Calculated properties

According to GFN1-xTB (tight binding), a freestanding sheet of NbSSe has a density of states within about 0.4 eV of the Fermi level of 0.975 states/eV per atom.